DFT results

1. RuLa3Mg in Pm-3m, cubic: HSE06 hybrid DFT ΔEf -0.24 eV atom⁻¹
2. UMn2Ge2 in I4/mmm: MS0 (remark: doubtful: it includes the strain energy of another functional's geometry) ΔEf -0.13 eV atom⁻¹
3. PtRhMo4 in F-43m, cubic: r2SCAN meta-GGA ΔEf 0.18 eV atom⁻¹
4. AuPt3Si6 in R-3m, rhombohedral: BEEF-vdW ΔEf -0.27 eV atom⁻¹
5. SnTi3O8 in Immm, orthorhombic: r2SCAN meta-GGA ΔEf -2.93 eV atom⁻¹
6. SnCuCl3 in Pm, monoclinic: WC (remark: doubtful: it includes the strain energy of another functional's geometry) ΔEf -0.77 eV atom⁻¹
7. SnAuMn2S4 in I-42m, tetragonal: vdW-DF-C09 (remark: doubtful: it includes the strain energy of another functional's geometry) ΔEf -0.40 eV atom⁻¹
8. AsPTe3 in C2/m, monoclinic: PET-OMAD-S+D3(BJ) (machine-learned potential) ΔEf 0.04 eV atom⁻¹
9. Cd2Be4Se3Te3 in P3m1: r2SCAN meta-GGA ΔEf -0.56 eV atom⁻¹
10. Al3Ag4 in I4mm, tetragonal: r2SCAN meta-GGA ΔEf 0.01 eV atom⁻¹
11. Zn2Mg2CdSeTe4 in Cm, monoclinic: PET-OMat-S+D3(BJ) (machine-learned potential) ΔEf -0.58 eV atom⁻¹
12. Sc2Ba2O5 in P2_1/c, monoclinic: SevenNet-l3i5 (machine-learned potential) ΔEf -3.03 eV atom⁻¹